Relaxed structures from a DFT study of C on O's site next to Si on Zr's site in ZrO2 (P21/c)

They can include metastable forms and reference structures, such as a clean host or a free molecule. Learned potentials proposed many of the starting structures, and made any amorphous part.

A periodic cell (CO95SiZr47, charge +3, net moment 1 μB), relaxed in HSE06:
144
Lattice="-4.2653 -10.3944 -5.2491 4.2653 -10.3944 5.2491 -11.1837 5.1972 5.2491" pbc="T T T"
Zr -3.358 -10.145 -3.728
O -4.935 -9.055 -2.767
O -4.471 -11.74 -2.529
O -4.474 -6.491 -2.488
O -7.745 -9.526 -1.898
O -2.611 -9.471 -1.861
O -2.597 -14.717 -1.814
O -2.431 -4.167 -1.702
Zr -6.041 -10.607 -1.547
Zr -6.101 -5.435 -1.534
Zr -3.8 -13.226 -1.083
Zr -8.976 -8.038 -1.114
Zr -3.795 -7.995 -1.103
O -2.075 -17.336 -0.807
O -7.253 -12.064 -0.804
O -2.109 -12.092 -0.79
O -7.276 -6.914 -0.804
O -2.094 -6.862 -0.753
O -12.447 -6.849 -0.754
C -2.902 -3.326 -0.797
O -5.38 -9.123 -0.152
O -5.421 -3.802 -0.21
O -0.175 -19.477 -0.13
O -5.373 -14.345 -0.121
O -0.245 -14.315 -0.064
O -10.549 -9.124 -0.113
O -0.225 -9.132 -0.106
O -0.179 -3.953 -0.105
O -10.547 -3.918 -0.112
O -0.031 -1.265 0.016
O -4.927 -11.656 0.098
O -10.083 -6.467 0.124
O -4.967 -6.415 0.112
O -2.824 -3.74 0.505
O -8.191 -8.731 0.744
O -3.06 -13.886 0.797
O -3.056 -8.682 0.765
O -13.326 -3.479 0.798
O -8.211 -3.515 0.779
Zr -1.338 -17.96 1.095
Zr -6.494 -12.761 1.087
Zr -1.39 -12.76 1.082
Zr -11.649 -7.571 1.118
Zr -6.528 -7.583 1.086
Zr -1.342 -7.595 1.108
Zr -11.633 -2.358 1.121
Zr -6.559 -2.387 1.126
Zr -1.261 -2.45 1.182
Zr -4.278 -15.377 1.529
Zr -9.404 -10.171 1.533
Zr -4.283 -10.158 1.492
Zr -9.422 -4.988 1.526
Zr -4.269 -5.041 1.543
Zr 0.947 -5.001 1.542
Zr -4.239 0.189 1.507
Zr 0.898 -15.36 1.552
Zr 0.916 -10.197 1.557
O -2.562 -1.008 1.721
O -2.53 -16.463 1.823
O -2.557 -11.236 1.806
O -12.877 -6.09 1.841
O -7.705 -0.89 1.846
O -7.72 -11.321 1.859
O -7.722 -6.13 1.859
O -2.584 -6.149 1.88
O -5.835 -14.246 2.503
O -10.979 -9.066 2.531
O -0.64 -9.093 2.519
O -5.844 -9.036 2.491
O -10.973 -3.868 2.518
O -5.811 -3.883 2.464
O -0.641 -3.879 2.518
O -5.816 1.32 2.506
O -0.645 -14.176 2.64
O -5.371 -16.924 2.75
O -10.504 -11.74 2.743
O -5.366 -11.707 2.733
O -5.352 -6.499 2.734
O -5.367 -1.337 2.705
O -10.539 -6.529 2.772
O -0.226 -6.546 2.755
O -10.478 -1.359 2.752
O -0.358 -11.829 2.854
O -3.407 -4.188 3.262
O -8.632 -14.653 3.382
O -3.509 -14.687 3.404
O -8.628 -9.452 3.397
O -3.52 -9.438 3.378
O -8.625 -4.29 3.397
O -8.629 0.912 3.415
O 1.644 -9.613 3.505
Zr -6.939 -15.802 3.737
Zr -12.065 -10.61 3.738
Zr -6.93 -10.588 3.716
Zr -1.884 -10.542 3.715
Zr -12.093 -5.404 3.732
Zr -6.951 -5.417 3.73
Zr -1.782 -5.437 3.728
Zr -6.93 -0.214 3.726
Zr -11.956 -0.281 3.773
Si -0.305 -13.047 4.042
Zr -4.723 -13.204 4.14
Zr -4.676 -2.807 4.117
Zr -9.821 2.375 4.136
Zr -9.786 -13.166 4.162
Zr -9.849 -8.014 4.181
Zr -4.716 -7.982 4.157
Zr 0.466 -8.026 4.175
Zr -9.828 -2.858 4.164
O -3.008 -12.08 4.455
O -8.141 -12.034 4.516
O -8.183 -6.844 4.538
O -3.02 -6.844 4.499
O -8.14 -1.706 4.477
O -1.112 -9.179 5.148
O -6.267 -9.108 5.128
O -6.24 -3.924 5.106
O -0.641 -11.798 5.263
O -10.94 -11.611 5.395
O -5.802 -11.645 5.371
O -10.973 -6.457 5.433
O -5.819 -6.46 5.361
O -0.65 -6.497 5.373
O -10.919 -1.296 5.39
O -5.793 -1.26 5.35
O -3.919 -8.705 6.015
O -3.888 -3.536 5.962
O -9.07 -8.731 6.05
O 1.22 -8.695 6.052
O -9.047 -3.574 6.067
O -9.097 1.728 6.055
Zr -7.354 -2.366 6.321
Zr -7.376 -7.589 6.368
Zr -2.225 -7.582 6.362
Zr -5.084 -4.986 6.74
Zr -5.128 -10.16 6.759
O -3.43 -6.114 7.109
O -8.555 -0.907 7.089
O -8.593 -11.26 7.169
O -8.646 -6.223 7.261
O -6.705 -3.881 7.737
O -6.687 -9.071 7.762
O -6.215 -6.52 7.968
Zr -7.699 -5.268 8.876

A periodic cell (CO95SiZr47, charge +2), relaxed in HSE06:
144
Lattice="-4.2653 -10.3944 -5.2491 4.2653 -10.3944 5.2491 -11.1837 5.1972 5.2491" pbc="T T T"
Zr -3.379 -10.172 -3.731
O -4.937 -9.052 -2.767
O -4.47 -11.729 -2.533
O -4.476 -6.494 -2.48
O -7.746 -9.521 -1.891
O -2.617 -9.482 -1.857
O -2.599 -14.709 -1.817
O -2.383 -4.124 -1.713
Zr -6.038 -10.619 -1.561
Zr -6.086 -5.42 -1.529
Zr -3.813 -13.216 -1.112
Zr -8.969 -8.034 -1.114
Zr -3.796 -8.004 -1.105
O -2.077 -17.33 -0.804
O -7.257 -12.071 -0.805
O -2.109 -12.094 -0.791
O -12.435 -6.856 -0.76
O -7.273 -6.904 -0.804
O -2.101 -6.876 -0.754
C -2.748 -3.138 -0.764
O -5.383 -9.125 -0.152
O -5.394 -3.788 -0.215
O -0.195 -19.486 -0.126
O -5.375 -14.337 -0.129
O -0.243 -14.311 -0.058
O -10.541 -9.125 -0.113
O -0.227 -9.136 -0.11
O -0.145 -3.972 -0.109
O -10.546 -3.918 -0.113
O -4.93 -11.657 0.096
O -10.079 -6.464 0.125
O -4.97 -6.412 0.118
O -2.875 -3.748 0.54
O -3.062 -13.883 0.789
O -8.192 -8.724 0.75
O -3.058 -8.69 0.767
O -13.338 -3.485 0.802
O -8.204 -3.52 0.774
Zr -1.331 -17.951 1.1
Zr -6.496 -12.764 1.084
Zr -1.39 -12.766 1.087
Zr -11.646 -7.571 1.117
Zr -6.524 -7.58 1.089
Zr -1.344 -7.595 1.108
Zr -1.339 -2.476 1.083
Zr -11.645 -2.36 1.122
Zr -6.549 -2.384 1.119
Zr -4.271 -15.37 1.523
Zr -9.405 -10.171 1.532
Zr -4.284 -10.16 1.492
Zr -9.421 -4.984 1.529
Zr -4.259 -5.021 1.522
Zr 0.936 -4.994 1.539
Zr -4.236 0.197 1.507
Zr 0.915 -15.33 1.593
Zr 0.913 -10.196 1.555
O -2.564 -0.982 1.728
O -2.524 -16.451 1.826
O -2.561 -11.246 1.811
O -12.871 -6.09 1.837
O -7.719 -11.318 1.854
O -2.585 -6.155 1.88
O -7.725 -6.125 1.856
O -7.705 -0.899 1.853
O -5.832 -14.248 2.499
O -10.977 -9.066 2.533
O -0.646 -9.094 2.516
O -5.844 -9.045 2.487
O -10.977 -3.866 2.515
O -5.814 -3.883 2.46
O -0.656 -3.889 2.495
O -5.817 1.324 2.506
O -0.611 -14.174 2.647
O -5.369 -16.922 2.749
O -5.37 -11.712 2.733
O -5.365 -6.511 2.738
O -5.365 -1.338 2.71
O -10.507 -11.742 2.75
O -0.223 -6.552 2.756
O -10.537 -6.528 2.773
O -10.486 -1.353 2.75
O -0.354 -11.825 2.857
O -3.427 -4.209 3.287
O -8.635 -14.656 3.388
O -3.499 -14.674 3.4
O -8.629 -9.457 3.397
O -3.518 -9.441 3.376
O -8.629 -4.285 3.4
O -8.618 0.911 3.414
O 1.635 -9.618 3.508
Zr -6.939 -15.803 3.735
Zr -12.067 -10.608 3.746
Zr -6.934 -10.594 3.718
Zr -1.877 -10.553 3.718
Zr -12.098 -5.406 3.731
Zr -6.95 -5.418 3.727
Zr -1.779 -5.431 3.719
Zr -6.929 -0.217 3.729
Zr -11.994 -0.258 3.771
Zr -4.722 -13.204 4.142
Si -0.216 -13.04 4.063
Zr -4.68 -2.813 4.121
Zr -9.82 2.372 4.138
Zr -9.804 -13.176 4.172
Zr -9.849 -8.015 4.18
Zr -4.712 -7.984 4.152
Zr 0.467 -8.027 4.174
Zr -9.839 -2.844 4.163
O -3.027 -12.064 4.468
O -8.146 -12.044 4.511
O -8.176 -6.851 4.523
O -3.015 -6.85 4.497
O -8.143 -1.704 4.484
O -1.114 -9.17 5.144
O -6.264 -9.111 5.122
O -6.246 -3.927 5.111
O -0.648 -11.777 5.272
O -11.161 3.939 5.266
O -10.943 -11.608 5.405
O -5.809 -11.648 5.372
O -10.974 -6.459 5.434
O -5.817 -6.459 5.364
O -0.65 -6.487 5.373
O -10.931 -1.301 5.395
O -5.798 -1.263 5.359
O -9.06 -8.727 6.036
O -3.917 -8.707 6.016
O -3.898 -3.53 5.975
O 1.214 -8.679 6.057
O -9.06 -3.561 6.07
O -9.076 1.719 6.052
Zr -7.364 -2.37 6.334
Zr -7.37 -7.59 6.367
Zr -2.226 -7.579 6.359
Zr -5.127 -10.165 6.762
Zr -5.099 -4.983 6.75
O -3.433 -6.11 7.108
O -8.558 -0.908 7.097
O -8.598 -11.264 7.166
O -8.634 -6.201 7.225
O -6.665 -9.066 7.751
O -6.721 -3.893 7.751
O -6.218 -6.526 7.967
Zr -7.722 -5.316 8.899

A periodic cell (CO95SiZr47, charge -2), relaxed in HSE06:
144
Lattice="-4.2653 -10.3944 -5.2491 4.2653 -10.3944 5.2491 -11.1837 5.1972 5.2491" pbc="T T T"
Zr -3.355 -10.173 -3.736
O -4.925 -9.071 -2.772
O -4.487 -11.744 -2.507
O -4.497 -6.53 -2.5
O -2.592 -9.498 -1.854
O -2.572 -4.256 -1.858
O -2.596 -14.674 -1.848
O -7.732 -9.501 -1.836
Zr -6.036 -10.614 -1.533
Zr -6.06 -5.396 -1.525
Zr -3.81 -13.22 -1.099
Zr -8.933 -8.016 -1.095
Zr -3.759 -7.993 -1.11
O -2.125 -17.275 -0.774
O -7.273 -12.086 -0.79
O -2.123 -12.09 -0.758
O -7.243 -6.9 -0.796
O -2.106 -6.891 -0.759
O -12.427 -6.799 -0.704
O -5.349 -9.122 -0.16
O -0.235 -19.514 -0.128
O -5.38 -14.332 -0.12
O -0.233 -14.326 -0.111
O -10.467 -9.15 -0.09
O -0.219 -9.139 -0.128
O -10.515 -3.981 -0.123
O -5.42 -3.892 -0.103
O -0.255 -3.893 -0.095
O -4.931 -11.663 0.1
O -10.05 -6.503 0.13
O -4.921 -6.434 0.12
O -3.047 -13.901 0.79
O -8.156 -8.713 0.781
O -3.025 -8.71 0.773
O -13.32 -3.548 0.761
O -8.223 -3.453 0.818
O -3.06 -3.508 0.789
Zr -1.337 -17.965 1.101
Zr -6.498 -12.771 1.092
Zr -1.336 -12.779 1.102
Zr -11.647 -7.587 1.102
Zr -6.47 -7.581 1.087
Zr -1.343 -7.553 1.073
Zr -11.61 -2.354 1.098
Zr -1.342 -2.39 1.101
Zr -6.571 -2.328 1.099
Zr -4.253 -15.357 1.548
Zr 0.923 -15.372 1.537
Zr -4.237 -10.18 1.494
Zr 0.932 -10.203 1.531
Zr -9.404 -5.001 1.518
Zr -4.273 -4.963 1.53
Zr 0.894 -4.976 1.52
Zr -4.232 0.23 1.51
Zr -9.38 -10.175 1.555
O -2.56 -16.493 1.847
O -7.678 -6.1 1.825
O -7.701 -11.324 1.856
O -2.542 -11.314 1.852
O -12.89 -6.18 1.888
O -2.574 -6.112 1.868
O -2.564 -0.918 1.855
O -7.897 -0.701 1.897
O -5.776 -9.075 2.417
O -0.678 -14.263 2.52
O -5.831 -14.239 2.501
O -10.985 -9.084 2.507
O -0.66 -9.066 2.494
O -10.984 -4.003 2.468
O -0.678 -3.873 2.514
O -5.826 -3.839 2.497
O -5.74 1.347 2.488
O -10.528 -11.729 2.747
O -5.34 -11.718 2.697
O -10.51 -6.571 2.74
O -5.369 -6.538 2.749
O -5.45 -1.326 2.733
O -5.37 -16.917 2.756
O -0.215 -11.736 2.758
O -0.231 -6.528 2.761
O -10.675 -1.596 2.818
O -8.619 -14.654 3.377
O -3.501 -14.691 3.428
O -8.65 -9.495 3.394
O -3.472 -9.485 3.387
O 1.662 -9.484 3.41
O -8.623 -4.293 3.395
O -3.496 -4.298 3.411
O -8.234 1.231 3.38
Zr -11.956 -0.171 3.626
Zr -6.947 -15.816 3.74
Zr -12.08 -10.612 3.729
Zr -1.783 -10.599 3.716
Zr -12.073 -5.434 3.715
Zr -6.95 -5.444 3.74
Zr -1.804 -5.437 3.736
Zr -6.908 -10.618 3.756
Zr -6.869 -0.227 3.798
Zr -4.727 -8.048 4.123
Zr 0.453 -8.013 4.136
Zr -9.856 -2.856 4.143
Zr -9.87 2.398 4.145
Zr -9.836 -13.21 4.158
Zr -4.748 -13.159 4.162
Zr 0.46 -13.224 4.155
Zr -9.816 -8.024 4.166
Zr -4.702 -2.836 4.153
O -3.01 -12.063 4.493
O 2.126 -12.068 4.498
O -8.233 -12.025 4.491
O -8.168 -6.861 4.455
O -2.998 -6.901 4.511
O -8.151 -1.649 4.479
O -6.369 -8.977 4.878
O -1.112 -9.114 5.116
O -6.27 -3.935 5.126
O -5.889 -11.754 5.241
O -10.98 -11.657 5.375
O -0.689 -11.64 5.388
O -10.964 -6.469 5.374
O -5.781 -6.46 5.381
O -0.661 -6.462 5.392
O -5.784 -1.289 5.392
O -10.93 -1.248 5.394
O -10.982 3.942 5.376
O -3.942 -8.759 6.042
O -9.065 -8.715 6.026
O 1.225 -8.701 6.026
O -9.059 -3.523 6.049
O -3.924 -3.526 6.009
O -9.027 1.604 5.977
Zr -7.268 -7.699 6.375
Zr -2.209 -7.562 6.366
Zr -7.388 -2.379 6.363
Zr -5.152 -4.984 6.777
O -8.639 -11.341 7.096
O -8.585 -6.146 7.117
O -3.449 -6.131 7.114
O -8.603 -0.932 7.119
Si -4.647 -9.726 7.197
C -6.327 -9.246 7.678
O -6.709 -3.858 7.747
O -6.256 -6.486 8.02
Zr -7.832 -5.427 8.967

A periodic cell (CO95SiZr47, charge +3, net moment 1 μB), relaxed in DD-r2SCAN (20.6% exact exchange):
144
Lattice="-4.2734 -10.3983 -5.2344 4.2734 -10.3983 5.2344 -11.1317 5.1992 5.2344" pbc="T T T"
Zr -3.363 -10.16 -3.717
O -4.937 -9.061 -2.754
O -4.459 -11.751 -2.526
O -4.462 -6.5 -2.484
O -7.744 -9.555 -1.877
O -2.614 -14.755 -1.785
O -2.628 -9.504 -1.834
O -2.447 -4.195 -1.692
Zr -6.028 -10.611 -1.541
Zr -6.086 -5.436 -1.528
Zr -3.793 -13.231 -1.08
Zr -8.953 -8.041 -1.112
Zr -3.788 -7.998 -1.099
O -2.051 -17.375 -0.827
O -7.219 -12.092 -0.816
O -2.085 -12.128 -0.809
O -12.395 -6.883 -0.771
O -7.237 -6.946 -0.825
O -2.076 -6.889 -0.768
C -2.898 -3.325 -0.803
O -5.399 -3.806 -0.205
O -0.183 -19.496 -0.122
O -5.364 -14.357 -0.115
O -0.251 -14.329 -0.057
O -10.526 -9.135 -0.107
O -5.371 -9.134 -0.145
O -0.231 -9.144 -0.098
O -0.188 -3.962 -0.101
O -10.523 -3.928 -0.105
O -0.018 -1.276 0.015
O -4.902 -11.663 0.092
O -10.044 -6.474 0.118
O -4.943 -6.419 0.106
O -2.821 -3.726 0.507
O -3.068 -13.868 0.818
O -8.178 -8.719 0.758
O -3.061 -8.665 0.786
O -13.302 -3.464 0.817
O -8.2 -3.498 0.796
Zr -1.327 -17.977 1.094
Zr -6.467 -12.777 1.084
Zr -1.379 -12.774 1.079
Zr -11.609 -7.585 1.116
Zr -6.5 -7.596 1.083
Zr -1.332 -7.606 1.106
Zr -11.593 -2.371 1.118
Zr -6.533 -2.397 1.124
Zr -1.248 -2.461 1.181
Zr -4.259 -15.393 1.524
Zr -9.372 -10.185 1.528
Zr -4.264 -10.172 1.488
Zr -9.389 -5.001 1.522
Zr -4.247 -5.044 1.531
Zr 0.95 -5.015 1.539
Zr -4.222 0.178 1.501
Zr 0.904 -15.373 1.55
Zr 0.912 -10.215 1.558
O -2.534 -0.998 1.701
O -2.493 -16.445 1.796
O -7.675 -11.311 1.837
O -2.52 -11.219 1.779
O -12.812 -6.073 1.816
O -7.675 -6.115 1.832
O -7.655 -0.869 1.817
O -2.551 -6.133 1.856
O -5.813 -14.256 2.502
O -10.945 -9.073 2.53
O -0.636 -9.096 2.521
O -5.822 -9.043 2.488
O -10.939 -3.873 2.518
O -5.79 -3.887 2.461
O -0.633 -3.884 2.518
O -5.795 1.317 2.505
O -0.64 -14.178 2.639
O -5.335 -16.938 2.736
O -10.456 -11.752 2.731
O -5.331 -11.719 2.72
O -0.204 -6.554 2.742
O -5.318 -6.509 2.721
O -10.428 -1.367 2.738
O -5.333 -1.344 2.692
O -0.336 -11.838 2.839
O -10.489 -6.538 2.758
O -3.393 -4.205 3.264
O -8.609 -14.686 3.394
O -3.501 -14.723 3.416
O -8.603 -9.481 3.403
O -3.515 -9.475 3.392
O -8.602 -4.319 3.405
O -8.61 0.88 3.429
O 1.632 -9.65 3.522
Zr -6.901 -15.809 3.727
Zr -12.014 -10.615 3.73
Zr -6.894 -10.593 3.706
Zr -1.86 -10.546 3.705
Zr -12.041 -5.406 3.722
Zr -6.912 -5.419 3.718
Zr -1.76 -5.439 3.717
Zr -6.895 -0.214 3.717
Zr -11.904 -0.282 3.76
Si -0.29 -13.051 4.026
Zr -4.693 -13.21 4.127
Zr -4.687 -7.985 4.145
Zr -4.647 -2.807 4.108
Zr -9.779 2.376 4.126
Zr -9.746 -13.172 4.151
Zr -9.805 -8.018 4.168
Zr 0.483 -8.028 4.164
Zr -9.784 -2.861 4.154
O -2.96 -12.118 4.418
O -8.081 -1.737 4.445
O -8.083 -12.067 4.486
O -8.126 -6.87 4.506
O -2.977 -6.874 4.468
O -1.095 -9.189 5.14
O -6.234 -9.119 5.118
O -6.208 -3.933 5.097
O -0.612 -11.808 5.242
O -5.774 -6.465 5.343
O -5.748 -1.264 5.331
O -5.756 -11.653 5.35
O -10.879 -11.621 5.374
O -10.911 -6.464 5.412
O -0.618 -6.502 5.352
O -10.858 -1.3 5.37
O -9.031 -8.723 6.044
O -3.902 -8.689 6.021
O -3.868 -3.523 5.963
O 1.224 -8.679 6.057
O -9.013 -3.564 6.072
O -9.07 1.752 6.064
Zr -7.328 -7.602 6.35
Zr -2.192 -7.595 6.346
Zr -7.307 -2.379 6.305
Zr -5.088 -10.174 6.74
Zr -5.046 -4.997 6.724
O -8.484 -0.888 7.048
O -8.526 -11.255 7.133
O -3.375 -6.1 7.072
O -8.584 -6.218 7.228
O -6.644 -9.077 7.745
O -6.664 -3.885 7.722
O -6.163 -6.529 7.945
Zr -7.65 -5.275 8.859

A periodic cell (CO95SiZr47, charge +2), relaxed in DD-r2SCAN (20.6% exact exchange):
144
Lattice="-4.2734 -10.3983 -5.2344 4.2734 -10.3983 5.2344 -11.1317 5.1992 5.2344" pbc="T T T"
Zr -3.381 -10.185 -3.721
O -4.937 -9.057 -2.753
O -4.459 -11.741 -2.532
O -4.463 -6.501 -2.477
O -7.743 -9.549 -1.87
O -2.614 -14.746 -1.788
O -2.63 -9.512 -1.83
O -2.392 -4.142 -1.702
Zr -6.023 -10.622 -1.555
Zr -6.069 -5.421 -1.525
Zr -3.804 -13.221 -1.109
Zr -8.945 -8.037 -1.112
Zr -3.788 -8.006 -1.101
O -2.052 -17.368 -0.823
O -7.222 -12.098 -0.818
O -2.085 -12.129 -0.81
O -12.381 -6.888 -0.777
O -7.232 -6.933 -0.824
O -2.082 -6.899 -0.769
C -2.741 -3.131 -0.771
O -5.372 -3.791 -0.212
O -0.201 -19.505 -0.119
O -5.365 -14.349 -0.124
O -0.247 -14.324 -0.051
O -10.516 -9.136 -0.107
O -5.372 -9.134 -0.146
O -0.232 -9.148 -0.102
O -0.148 -3.982 -0.104
O -10.521 -3.927 -0.106
O -4.904 -11.664 0.089
O -10.038 -6.47 0.118
O -4.944 -6.416 0.111
O -2.871 -3.73 0.544
O -3.068 -13.865 0.809
O -8.177 -8.712 0.763
O -3.062 -8.673 0.785
O -13.312 -3.47 0.819
O -8.19 -3.504 0.79
Zr -1.319 -17.968 1.098
Zr -6.467 -12.779 1.081
Zr -1.378 -12.78 1.083
Zr -11.604 -7.584 1.114
Zr -6.494 -7.593 1.085
Zr -1.332 -7.606 1.106
Zr -1.322 -2.482 1.081
Zr -11.603 -2.372 1.119
Zr -6.521 -2.393 1.116
Zr -4.25 -15.386 1.518
Zr -9.37 -10.186 1.527
Zr -4.264 -10.174 1.487
Zr -9.387 -4.996 1.524
Zr -4.236 -5.025 1.512
Zr 0.941 -5.007 1.535
Zr -4.218 0.186 1.5
Zr 0.922 -15.344 1.589
Zr 0.911 -10.213 1.555
O -2.533 -0.968 1.706
O -2.485 -16.433 1.798
O -7.672 -11.308 1.832
O -2.523 -11.229 1.784
O -12.805 -6.072 1.812
O -7.676 -6.111 1.829
O -7.654 -0.879 1.826
O -2.551 -6.14 1.856
O -5.809 -14.257 2.498
O -10.94 -9.072 2.532
O -5.821 -9.051 2.484
O -0.64 -9.097 2.518
O -10.941 -3.87 2.515
O -5.792 -3.886 2.457
O -0.647 -3.892 2.494
O -5.795 1.322 2.505
O -0.603 -14.176 2.645
O -5.332 -16.934 2.735
O -10.456 -11.755 2.737
O -5.333 -11.723 2.719
O -0.2 -6.559 2.742
O -5.328 -6.52 2.725
O -10.434 -1.361 2.737
O -5.329 -1.345 2.697
O -0.33 -11.834 2.841
O -10.484 -6.537 2.759
O -3.413 -4.228 3.29
O -8.611 -14.688 3.399
O -3.488 -14.708 3.41
O -8.602 -9.485 3.402
O -3.511 -9.476 3.388
O -8.604 -4.313 3.407
O -8.596 0.881 3.426
O 1.626 -9.653 3.523
Zr -6.9 -15.809 3.725
Zr -12.014 -10.613 3.737
Zr -6.896 -10.599 3.708
Zr -1.852 -10.556 3.707
Zr -12.045 -5.408 3.721
Zr -6.91 -5.42 3.714
Zr -1.755 -5.432 3.708
Zr -6.891 -0.217 3.719
Zr -11.938 -0.258 3.758
Si -0.199 -13.044 4.047
Zr -4.691 -13.209 4.13
Zr -4.682 -7.987 4.139
Zr -4.65 -2.812 4.111
Zr -9.775 2.373 4.128
Zr -9.763 -13.182 4.161
Zr -9.803 -8.018 4.167
Zr 0.484 -8.028 4.163
Zr -9.793 -2.847 4.153
O -2.979 -12.098 4.432
O -8.088 -12.075 4.481
O -8.117 -6.877 4.492
O -2.971 -6.879 4.465
O -8.083 -1.734 4.452
O -1.096 -9.179 5.135
O -6.23 -9.122 5.112
O -6.213 -3.935 5.102
O -0.617 -11.786 5.25
O -5.77 -6.464 5.345
O -5.751 -1.267 5.338
O -11.09 3.933 5.252
O -5.762 -11.656 5.351
O -10.881 -11.617 5.383
O -10.911 -6.466 5.412
O -0.616 -6.492 5.351
O -10.868 -1.305 5.374
O -9.019 -8.719 6.03
O -3.897 -8.692 6.02
O -3.877 -3.517 5.976
O 1.22 -8.663 6.061
O -9.024 -3.55 6.075
O -9.044 1.741 6.06
Zr -7.32 -7.603 6.348
Zr -2.192 -7.591 6.342
Zr -7.315 -2.383 6.318
Zr -5.085 -10.179 6.743
Zr -5.059 -4.994 6.734
O -8.529 -11.258 7.131
O -3.378 -6.096 7.07
O -8.485 -0.889 7.057
O -8.57 -6.193 7.19
O -6.62 -9.072 7.734
O -6.678 -3.898 7.737
O -6.165 -6.535 7.944
Zr -7.672 -5.326 8.883

A periodic cell (CO95SiZr47, charge -2), relaxed in DD-r2SCAN (20.6% exact exchange):
144
Lattice="-4.2734 -10.3983 -5.2344 4.2734 -10.3983 5.2344 -11.1317 5.1992 5.2344" pbc="T T T"
Zr -3.361 -10.178 -3.724
O -4.929 -9.067 -2.757
O -4.477 -11.746 -2.503
O -4.488 -6.528 -2.498
O -2.61 -14.694 -1.824
O -7.738 -9.526 -1.809
O -2.608 -9.517 -1.829
O -2.587 -4.273 -1.835
Zr -6.023 -10.608 -1.528
Zr -6.049 -5.388 -1.518
Zr -3.805 -13.215 -1.095
Zr -8.913 -8.009 -1.093
Zr -3.755 -7.985 -1.108
O -2.106 -17.297 -0.788
O -7.238 -12.11 -0.809
O -2.105 -12.111 -0.771
O -7.207 -6.923 -0.815
O -2.088 -6.908 -0.774
O -12.384 -6.808 -0.713
O -5.342 -9.122 -0.154
O -0.243 -19.518 -0.12
O -5.372 -14.336 -0.114
O -0.24 -14.328 -0.105
O -10.445 -9.148 -0.086
O -0.226 -9.138 -0.122
O -10.493 -3.975 -0.118
O -5.414 -3.891 -0.096
O -0.26 -3.892 -0.089
O -4.91 -11.661 0.095
O -10.014 -6.496 0.123
O -4.899 -6.43 0.114
O -3.053 -13.879 0.809
O -8.147 -8.687 0.798
O -3.03 -8.685 0.788
O -13.292 -3.53 0.774
O -3.064 -3.483 0.807
O -8.212 -3.43 0.833
Zr -1.328 -17.971 1.099
Zr -6.474 -12.776 1.089
Zr -1.327 -12.784 1.1
Zr -11.607 -7.589 1.099
Zr -6.445 -7.584 1.084
Zr -1.333 -7.556 1.07
Zr -11.568 -2.355 1.096
Zr -1.333 -2.39 1.1
Zr -6.55 -2.328 1.099
Zr -4.237 -15.363 1.544
Zr 0.924 -15.378 1.534
Zr -4.22 -10.183 1.488
Zr 0.934 -10.206 1.526
Zr -9.372 -5.002 1.513
Zr -4.257 -4.965 1.526
Zr 0.895 -4.979 1.517
Zr -4.216 0.229 1.506
Zr -9.347 -10.178 1.551
O -2.53 -16.47 1.824
O -7.655 -11.301 1.831
O -2.511 -11.291 1.828
O -7.631 -6.073 1.799
O -2.545 -6.089 1.846
O -2.532 -0.889 1.83
O -12.835 -6.163 1.871
O -7.864 -0.687 1.882
O -5.757 -9.075 2.416
O -0.674 -14.261 2.52
O -5.812 -14.239 2.498
O -10.949 -9.079 2.506
O -0.656 -9.062 2.492
O -10.949 -3.997 2.467
O -0.674 -3.868 2.513
O -5.809 -3.833 2.497
O -5.721 1.352 2.485
O -5.338 -16.921 2.742
O -10.48 -11.729 2.735
O -5.307 -11.72 2.687
O -0.197 -11.738 2.745
O -10.462 -6.569 2.727
O -5.336 -6.538 2.735
O -0.213 -6.527 2.748
O -5.416 -1.321 2.719
O -10.624 -1.591 2.805
O -8.594 -14.671 3.381
O -3.496 -14.713 3.439
O -8.626 -9.514 3.402
O -3.461 -9.501 3.389
O 1.653 -9.505 3.421
O -8.597 -4.307 3.402
O -3.491 -4.317 3.42
O -8.204 1.228 3.372
Zr -11.907 -0.163 3.616
Zr -6.911 -15.811 3.729
Zr -12.03 -10.606 3.72
Zr -6.87 -10.611 3.747
Zr -1.762 -10.593 3.705
Zr -12.024 -5.427 3.707
Zr -6.912 -5.435 3.729
Zr -1.783 -5.428 3.726
Zr -6.83 -0.217 3.785
Zr -9.793 -13.206 4.147
Zr 0.472 -13.219 4.145
Zr -4.696 -8.043 4.11
Zr 0.467 -8.006 4.125
Zr -9.812 -2.846 4.131
Zr -4.673 -2.827 4.14
Zr -9.826 2.408 4.133
Zr -4.718 -13.154 4.151
Zr -9.773 -8.017 4.154
O -8.114 -6.875 4.425
O -2.97 -12.081 4.464
O 2.153 -12.089 4.469
O -8.174 -12.047 4.459
O -2.96 -6.916 4.483
O -8.099 -1.657 4.454
O -6.337 -8.975 4.87
O -1.095 -9.115 5.106
O -6.24 -3.931 5.118
O -5.843 -11.744 5.23
O -10.92 -11.656 5.356
O -0.659 -11.639 5.367
O -10.906 -6.464 5.354
O -5.736 -6.456 5.36
O -0.632 -6.458 5.371
O -5.739 -1.281 5.37
O -10.871 -1.241 5.373
O -10.925 3.95 5.358
O -3.913 -8.752 6.032
O -9.03 -8.695 6.026
O 1.228 -8.676 6.031
O -3.903 -3.504 6.008
O -8.988 1.623 5.973
O -9.025 -3.499 6.05
Zr -2.177 -7.566 6.347
Zr -7.34 -2.379 6.347
Zr -7.225 -7.698 6.358
Zr -5.113 -4.986 6.758
O -8.577 -11.327 7.06
O -8.52 -6.123 7.081
O -3.402 -6.116 7.08
O -8.537 -0.909 7.085
Si -4.607 -9.726 7.177
C -6.281 -9.242 7.658
O -6.668 -3.853 7.732
O -6.201 -6.482 7.994
Zr -7.773 -5.418 8.944
